Simulation summary

At the PBEsol level, NaLiTaNbO6 [R3] shows an electron band mass of 1.14 m₀.
At the rVV10 level, Ge4NF4Cl [Cm] shows an electron band mass of 0.60 m₀.
At the PBE+D3(BJ) level, a 2D sheet of In2SeS [P3m1, trigonal] (number of layers: 1) shows an electron band mass of 0.22 m₀.
According to r2SCAN, VSnO4 [I4_1md, tetragonal] (remark: doubtful) has an electron band mass of 3.11 m₀.
According to r2SCAN+D3(BJ), a 2D sheet of Hf3ZrS5Se3 [Pm, monoclinic] (number of layers: 1) has an electron band mass of 0.38 m₀.
According to PBEsol+D3(BJ), a sheet of Al2SeS [P63mc] (1 layer) (remark: doubtful) has an electron band mass of 0.50 m₀.
According to rev-vdW-DF2, a 2D sheet of Hf3ZrS8 (remark: doubtful) has an electron band mass of 0.45 m₀.
At the PBEsol level, GeSn5N8 [Pm] (remark: doubtful: the gap is so narrow that the bands may be inverted) shows an electron band mass of 0.12 m₀.
At the WC level, B2NP [P3m1, trigonal] shows an electron band mass of 0.41 m₀.
At the LDA level, RbAlHf2O6 [P4/mmm, tetragonal] shows an electron band mass of 0.48 m₀.
At the LDA level, ScAlGa6O12 [P1, triclinic] shows an electron band mass of 0.28 m₀.
According to LDA, SnZnSe2 [R3m, rhombohedral] (remark: doubtful: the gap is so narrow that the bands may be inverted) has an electron band mass of 0.30 m₀.